{"compound": "cubic PdCu4Bi", "space_group": "F-43m", "method": "GGA-PBEsol", "remark": "without LO-TO splitting", "maximum zone-center phonon frequency (no LO-TO splitting) [cm⁻¹]": 303}
{"compound": "CaZnSn", "space_group": "P63mc", "system": "at 1.5 GPa", "method": "GGA-PBEsol", "remark": "without LO-TO splitting", "maximum zone-center phonon frequency (no LO-TO splitting) [cm⁻¹]": 232}
{"compound": "ScNiF6", "space_group": "R-3", "system": "at 3 GPa", "method": "r²SCAN", "remark": "without LO-TO splitting", "maximum zone-center phonon frequency (no LO-TO splitting) [cm⁻¹]": 617}
{"compound": "orthorhombic BaCa3O4", "space_group": "Cmmm", "method": "GGA-PBEsol", "remark": "without LO-TO splitting", "maximum zone-center phonon frequency (no LO-TO splitting) [cm⁻¹]": 486}
{"compound": "hexagonal MgCo5", "space_group": "P-62m", "method": "HSE", "remark": "doubtful: the run may have ended in a false, metastable or unconverged electronic or spin state; without LO-TO splitting", "maximum zone-center phonon frequency (no LO-TO splitting) [cm⁻¹]": 317}
{"compound": "trigonal Ag2Ga2S3Te", "space_group": "P3m1", "method": "r2SCAN+D3(BJ)", "remark": "without LO-TO splitting", "maximum zone-center phonon frequency (no LO-TO splitting) [cm⁻¹]": 260}
{"compound": "tetragonal NiAu3", "space_group": "P4/mmm", "system": "(001) biaxial strain, ε = -3%", "method": "HSE", "remark": "without LO-TO splitting", "maximum zone-center phonon frequency (no LO-TO splitting) [cm⁻¹]": 214}
{"compound": "trigonal K3Ta2PO9", "space_group": "P-3m1", "method": "GGA-PBEsol", "remark": "without LO-TO splitting", "maximum zone-center phonon frequency (no LO-TO splitting) [cm⁻¹]": 904}
{"compound": "rhombohedral CuSiAsS", "space_group": "R3m", "method": "DFT-LDA", "remark": "without LO-TO splitting", "maximum zone-center phonon frequency (no LO-TO splitting) [cm⁻¹]": 557}
{"compound": "orthorhombic V5Pd", "space_group": "Cmmm", "system": "under an applied pressure of 1.5 GPa", "method": "r²SCAN", "remark": "without LO-TO splitting", "maximum zone-center phonon frequency (no LO-TO splitting) [cm⁻¹]": 295}
{"compound": "monoclinic Pd5IrAg2", "space_group": "P2/m", "method": "HSE", "remark": "without LO-TO splitting", "maximum zone-center phonon frequency (no LO-TO splitting) [cm⁻¹]": 223}
{"compound": "orthorhombic VNb", "space_group": "Cmmm", "method": "r²SCAN", "remark": "without LO-TO splitting", "maximum zone-center phonon frequency (no LO-TO splitting) [cm⁻¹]": 242}
{"compound": "trigonal Ga2AlBP4", "space_group": "P3m1", "system": "(10-10) biaxial strain, ε = +1.5%", "method": "r²SCAN", "remark": "without LO-TO splitting", "maximum zone-center phonon frequency (no LO-TO splitting) [cm⁻¹]": 675}
{"compound": "cubic Ti3TaN", "space_group": "Pm-3m", "method": "MACE-MPA-0 (machine-learned potential)", "remark": "without LO-TO splitting", "maximum zone-center phonon frequency (no LO-TO splitting) [cm⁻¹]": 459}
{"compound": "Cu2HgPbSe4", "space_group": "I-42m", "method": "PET-OMat-S (machine-learned potential)", "remark": "without LO-TO splitting", "maximum zone-center phonon frequency (no LO-TO splitting) [cm⁻¹]": 180}
{"compound": "hexagonal NaAgLiSb", "space_group": "P6_3mc", "system": "(0001) biaxial strain, ε = -1%", "method": "r²SCAN", "remark": "without LO-TO splitting", "maximum zone-center phonon frequency (no LO-TO splitting) [cm⁻¹]": 344}
{"compound": "rhombohedral RbYIn2F6", "space_group": "R3", "system": "under an applied pressure of 1.5 GPa", "method": "PET-OMat-S (machine-learned potential)", "remark": "without LO-TO splitting", "maximum zone-center phonon frequency (no LO-TO splitting) [cm⁻¹]": 441}
{"compound": "tetragonal BeZnSe2", "space_group": "P-4m2", "method": "DFT-LDA", "remark": "without LO-TO splitting", "maximum zone-center phonon frequency (no LO-TO splitting) [cm⁻¹]": 526}
{"compound": "tetragonal Cu3AsSe4", "space_group": "I-42m", "method": "GGA-PBEsol", "remark": "without LO-TO splitting", "maximum zone-center phonon frequency (no LO-TO splitting) [cm⁻¹]": 224}
{"compound": "Y4Au3Li", "space_group": "P4/mmm", "method": "HSE", "remark": "without LO-TO splitting", "maximum zone-center phonon frequency (no LO-TO splitting) [cm⁻¹]": 332}
{"compound": "tetragonal Nb3Au2", "space_group": "I4/mmm", "method": "MACE-MPA-0 (machine-learned potential)", "remark": "without LO-TO splitting", "maximum zone-center phonon frequency (no LO-TO splitting) [cm⁻¹]": 197}
{"compound": "trigonal CuNiIn3", "space_group": "P3m1", "method": "PET-OMat-S (machine-learned potential)", "remark": "without LO-TO splitting", "maximum zone-center phonon frequency (no LO-TO splitting) [cm⁻¹]": 200}
{"compound": "Nb4W", "space_group": "I4/m", "system": "+0.75% biaxial strain in the (001) plane", "method": "GGA-PBEsol", "remark": "without LO-TO splitting", "maximum zone-center phonon frequency (no LO-TO splitting) [cm⁻¹]": 224}
{"compound": "RbHgScF6", "space_group": "P312", "method": "SevenNet-0 (machine-learned potential)", "remark": "without LO-TO splitting", "maximum zone-center phonon frequency (no LO-TO splitting) [cm⁻¹]": 440}